crystal & space group & case & functional & remark & defect–dislocation interaction energy, attraction counted as positive, Fermi energy 0.97 eV above the valence band edge [eV] & defect–dislocation interaction energy, attraction counted as positive, Fermi energy 1.89 eV above the valence band edge [eV] \\
\hline
SiC (silicon carbide) & P6$_{3}$mc, hexagonal & B_C at an a-type edge threading dislocation, polytype 4H, 1/3⟨11-20⟩(1-100) slip system, ξ = [0001], minimum-energy core among those found, linear defect density of 1 per 10.1 Å & HSE06 on r2SCAN geometries & the same calculation in r2SCAN missed its lab check in Si; may not be converged with the cell's size; a better reconstructed core would probably bind less & 4.40 & 3.10 \\